Simulation summary

Task: estimate the HSE06 result for CdHg2In3Sb3O3 (Cm, no. 8) (remark: doubtful).
Answer: hole mass (harmonic mean over directions) 0.305 m_e

Q: What does MGGAC give for Rb2CdGeSe4 (I-42m, no. 121)?
A: The hole mass (harmonic mean over directions) is 0.848 m_e.

Task: estimate the PBEsol result for Li2AuCl (Fm-3m).
Answer: hole mass (harmonic mean over directions) 0.201 m_e

Q: What does revTPSS give for Na2Li2SnO4 (C2/m) (remark: doubtful)?
A: The hole mass (harmonic mean over directions) is 1.621 m_e.

Q: What does mTASK give for SrIn2I4 (C2/m, no. 12)?
A: The hole mass (harmonic mean over directions) is 1.045 m_e.

Task: estimate the SOGGA result for CdMg2Zn2S2Te3 (Cm, no. 8) (remark: doubtful).
Answer: hole mass (harmonic mean over directions) 0.302 m_e

Q: What does HSE06 give for AgHg2GaSeS3 (Cm, no. 8)?
A: The hole mass (harmonic mean over directions) is 0.324 m_e and the energy of mixing from AgHg2GaSe4 and AgHg2GaS4 in the I-42m structure is 3.241 meV/atom.

Q: What does AM05 give for Na2LuScSeS3 (Pm, no. 6)?
A: The hole mass (harmonic mean over directions) is 0.464 m_e.

Q: What does PBEsol give for ZnSiN2 (R-3m) (+2.4% uniaxial strain along [0001])?
A: The hole mass (harmonic mean over directions) is 0.661 m_e, the energy relative to the unstrained cell is 6.892 meV/atom and the uniaxial stress, positive in tension is 10.86 GPa.

Task: estimate the PBEsol result for Cu4Zn2SiGeS8 (Pm, no. 6).
Answer: hole mass (harmonic mean over directions) 0.492 m_e, shear modulus (Hill average) 36.98 GPa, Young's modulus (Hill average) 97.25 GPa, Poisson's ratio (Hill average) 0.315 and longitudinal speed of sound in a polycrystal 5.633 km/s

Q: What does HSE06 give for strontium metaphosphate (P-31m, no. 162) (remark: doubtful)?
A: The hole mass (harmonic mean over directions) is 6.135 m_e.

Task: estimate the PBEsol result for Cs2SrGe2Se2S2 (C2/m, no. 12).
Answer: hole mass (harmonic mean over directions) 0.521 m_e

Task: estimate the PBEsol result for Ga7NP6 (I-4m2, no. 119).
Answer: hole mass (harmonic mean over directions) 0.208 m_e

Task: estimate the PBEsol result for Li2CdSnTe4 (I-42m).
Answer: hole mass (harmonic mean over directions) 0.285 m_e

Task: estimate the PBEsol result for LaHfTaO6 (P42nm, no. 102).
Answer: hole mass (harmonic mean over directions) 4.816 m_e

Task: estimate the HSE06+D3(BJ) result for GaAlSe3 (Cmc21).
Answer: hole mass (harmonic mean over directions) 0.546 m_e

Q: What does HLE16 give for ZnCd3S2Te2 (Fmm2, no. 42) (remark: doubtful)?
A: The hole mass (harmonic mean over directions) is 0.448 m_e.

Task: estimate the PBEsol result for LiIrS2 (P-3m1, no. 164).
Answer: hole mass (harmonic mean over directions) 0.731 m_e, shear modulus (Hill average) 45.12 GPa, Young's modulus (Hill average) 113.9 GPa, elastic constant C11 205.0 GPa and elastic constant C12 67.90 GPa

Q: What does PBEsol+U give for MgZn4SeTe4 (Imm2, no. 44)?
A: The hole mass (harmonic mean over directions) is 0.256 m_e.

Task: estimate the HSE06+D3(BJ) result for Sb2OSTe (C2/m, no. 12).
Answer: hole mass (harmonic mean over directions) 0.273 m_e, shear modulus (Hill average) 23.90 GPa, Young's modulus (Hill average) 58.20 GPa, highest zone-centre vibration of the computed cell 592.6 cm⁻¹ and Poisson's ratio (Hill average) 0.218

Q: What does PBEsol give for Na5LiO6 (R32)?
A: The hole mass (harmonic mean over directions) is 2.888 m_e and the highest zone-centre vibration of the computed cell is 768.5 cm⁻¹.

Q: What does HSE06 give for AgCuHgSiS4 (I-4, no. 82) (remark: doubtful)?
A: The hole mass (harmonic mean over directions) is 0.502 m_e.

Q: What does r2SCAN give for LiZrIrPb (F-43m, no. 216)?
A: The hole mass (harmonic mean over directions) is 0.604 m_e.

Task: estimate the LDA result for GaB3N4 (P-43m).
Answer: hole mass (harmonic mean over directions) 0.704 m_e and energy of mixing from BN and GaN in the F-43m structure 373.8 meV/atom